Calculated properties

According to r²SCAN on HSE06 geometries, an aluminum–lithium defect pair (Al_Ga–Li_Ga) in wurtzite gallium nitride in #186 (charge -1, spin 1/2, about C1 symmetry, nucleus: N with 4 Ga at 1.95 to 1.96 Å, 2.99 Å from the atom with the most spin, the higher in isotropic coupling's size of 2 such) has a quadrupole coupling eQVzz/h of ¹⁴N of 0.22 MHz and a net spin on the atom (in its Voronoi cell) of 0.047 electrons.
At the RPBE//rev-vdW-DF2 level, atomic Cl on Si-terminated NiSi2(111) with 15.6 Si per nm² preadsorbed (surface cell area 1.15 nm²) (remark: the same calculation in rev-vdW-DF2 missed its lab check on clean surfaces) shows an adsorption energy (negative if bound) of -3.04 eV and a change in adsorption energy from the clean surface (positive if weaker) of 0.17 eV.
At the TASK on r²SCAN geometries level, MgZnO2, Pmc2₁ phase, with 6.25% of Zn replaced by W (1.3 × 10^21 cm^-3) (ordered alloy, periodic array of neutral dopants, at the undoped r2SCAN lattice, site symmetry 1, no spin-orbit coupling) (remark: not checked against measurements; another form is close in energy, and other methods may prefer it) shows a calculated mean energy of the minority-spin impurity band in the gap (above the valence band edge) of 2.48 eV, a calculated bottom of the minority-spin impurity band in the gap (above the valence band edge) of 2.33 eV, a calculated top of the minority-spin impurity band in the gap (above the valence band edge) of 2.52 eV, a filling of the minority-spin impurity band in the gap of 100 %, a share on W of the minority-spin impurity band in the gap of 25 % and a share on W's neighbors of the minority-spin impurity band in the gap of 16 %.
According to G0W0@ωB97X-D3(BJ)//ωB97X-D3(BJ), gaseous ZrCl2(NEt2) (name: dichloro(diethylamido)zirconium) (remark: not checked against measurements) has a binding energy of occupied level 1 (counted from the highest, with levels of like energy grouped) of 7.0 eV, a binding energy of occupied level 2 (counted from the highest, with levels of like energy grouped) of 9.2 eV, a binding energy of occupied level 3 (counted from the highest, with levels of like energy grouped) of 11.2 eV, a binding energy of occupied level 4 (counted from the highest, with levels of like energy grouped) of 11.4 eV, a binding energy of occupied level 5 (counted from the highest, with levels of like energy grouped) of 11.6 eV and a binding energy of occupied level 6 (counted from the highest, with levels of like energy grouped) of 12.1 eV.